- monoclinic ZrO2 [P21/c], Au on Zr's site, charge +2, spin 1/2, about C1 symmetry, nucleus: Zr with 7 O at 2.03 to 2.28 Å, 2.17 Å from the atom with the most spin: PBEsol on HSE06 geometries (remark: the isotropic part lacks core polarization) axial ⁹¹Zr hyperfine coupling b (A∥ = a + 2b) 0.03 MHz
- elementary step Si$_2$H$_6$(ads) + Br(ads) → SiH$_3$SiH$_2$(ads) + HBr(ads) on tetragonal MoSi$_2$(110) (Mo/Si termination): RPBE//rev-vdW-DF2 (remark: not checked against measurements; an adsorbate has partly split) reaction energy (each species adsorbed separately) 1.00 eV